LDA run on Be3Cd3SeTe5 (P3m1) finished: hole effective mass mh* harmonically averaged over directions = 0.297 m0
r2SCAN+D3(BJ) run on C6H4S4 (P-1) finished: hole effective mass mh* harmonically averaged over directions = 2.518 m0
PBEsol run on BeCu2HfTe4 (I-4) finished: hole effective mass mh* harmonically averaged over directions = 0.501 m0
MS2 run on C2H6Cd (P21/c) (remark: doubtful) finished: hole effective mass mh* harmonically averaged over directions = 1.666 m0
rVV10 run on C9H4BrN3S2 (P2_1/c) finished: hole effective mass mh* harmonically averaged over directions = 3.236 m0
AM05 run on In2C3N6 (C2/m) (remark: doubtful) finished: hole effective mass mh* harmonically averaged over directions = 2.747 m0
rVV10 run on C6FI2N3O6 (C2), under 2 GPa pressure (remark: doubtful: two programs disagree under rVV10) finished: hole effective mass mh* harmonically averaged over directions = 3.785 m0
mBEEF run on SnPb2STe2 (P-3m1) finished: hole effective mass mh* harmonically averaged over directions = 0.099 m0
PBEsol run on NaGaCr2O8 (C2/m), +3.6% biaxial strain in the (100) plane, other dimensions held (remark: doubtful) finished: hole effective mass mh* harmonically averaged over directions = 2.144 m0
rev-vdW-DF2 run on C22H12Te4 (P-1) (remark: doubtful) finished: hole effective mass mh* harmonically averaged over directions = 2.479 m0
PBEsol run on Cs3Cl2Br (P-6m2), [0001] axis strained by +1.6%, remaining dimensions unchanged (remark: doubtful) finished: hole effective mass mh* harmonically averaged over directions = 3.899 m0
GLLB-SC run on KLiNb2S6 (R3), +1% biaxial strain in the (10-10) plane finished: hole effective mass mh* harmonically averaged over directions = 0.865 m0
r2SCAN+D3(BJ) run on MgGeO3 (P2_1/m), under 4 GPa pressure (remark: doubtful) finished: hole effective mass mh* harmonically averaged over directions = 4.395 m0
LDA run on C8H12S4 (P-1) (remark: doubtful) finished: hole effective mass mh* harmonically averaged over directions = 2.045 m0
rev-vdW-DF2 run on SOBr2 (P21/m) (remark: doubtful) finished: hole effective mass mh* harmonically averaged over directions = 1.494 m0
r2SCAN run on MgZnHg2SeTe3 (Aem2) finished: hole effective mass mh* harmonically averaged over directions = 0.409 m0, energy relative to the ordered Pmm2 structure = -8.618 meV atom⁻¹
PBEsol run on CsAlS2 (C2/c), at the lattice parameters of CsAlSe2 (remark: doubtful) finished: hole effective mass mh* harmonically averaged over directions = 2.629 m0
r2SCAN run on Cs2NaP (P63/mmc) finished: hole effective mass mh* harmonically averaged over directions = 2.608 m0, G_VRH = 6.64 GPa, polycrystalline Young's modulus (Hill) = 16.34 GPa, elastic stiffness constant C11 = 28.89 GPa, elastic stiffness constant C12 = 9.61 GPa
PBEsol run on Nb9AsO25 (P4/n), uniaxial [110] strain of -1.5% finished: hole effective mass mh* harmonically averaged over directions = 4.091 m0, strain energy = 2.026 meV atom⁻¹, tension-positive uniaxial stress = -3.157 GPa
r2SCAN+D3(BJ) run on C18H10S4 (P-1) (remark: doubtful) finished: hole effective mass mh* harmonically averaged over directions = 1.487 m0
PBEsol run on beta-quartz-type AlPO4 (remark: doubtful) finished: hole effective mass mh* harmonically averaged over directions = 2.812 m0
r2SCAN run on chalcopyrite CuGaS2 finished: hole effective mass mh* harmonically averaged over directions = 0.464 m0 [measured: hole mass = 0.69 m_e (chalcopyrite)]
r2SCAN run on CsPbInBr5Cl (P1), under 1.5 GPa pressure finished: hole effective mass mh* harmonically averaged over directions = 1.548 m0
rVV10 run on BiCrCl6 (C2), on the lattice of BiCrBr6 (remark: doubtful) finished: hole effective mass mh* harmonically averaged over directions = 5.751 m0
BLYP+D3 run on K3SbO4 (P-43n), biaxial ε∥ = -3%, (001) plane (remark: doubtful) finished: hole effective mass mh* harmonically averaged over directions = 5.334 m0
r2SCAN+D3(BJ) run on Hg3GeO4 (P1), biaxial ε∥ = -1.5%, (100) plane (remark: doubtful) finished: hole effective mass mh* harmonically averaged over directions = 1.164 m0
r2SCAN run on RbKSrCr2O8 (R3m), biaxial ε∥ = +4.5%, (0001) plane (remark: doubtful) finished: hole effective mass mh* harmonically averaged over directions = 3.550 m0
HSE06+D3 run on C4H12CuN2O4 (P2_1/c), under 2 GPa pressure finished: hole effective mass mh* harmonically averaged over directions = 4.082 m0, maximum site-projected spin moment = 0.691 μ_B
r2SCAN+rVV10 run on Ba2Sr4N3H3 (C2/m), biaxial ε∥ = +1.5%, (010) plane (remark: doubtful) finished: hole effective mass mh* harmonically averaged over directions = 2.031 m0
PBEsol run on NaO2I (C2/c) finished: hole effective mass mh* harmonically averaged over directions = 2.830 m0, median photon energy of the optical transitions = 4.506 eV
r2SCAN run on Lu3Cu3SeS5 (P31m), [1-100]–[11-20] shear strain: +4.5% finished: hole effective mass mh* harmonically averaged over directions = 0.507 m0, strain energy = 5.895 meV atom⁻¹, shear stress = 2.113 GPa
r2SCAN+D3(BJ) run on C13H9BrN2O2S (P21/c) (remark: doubtful) finished: hole effective mass mh* harmonically averaged over directions = 6.295 m0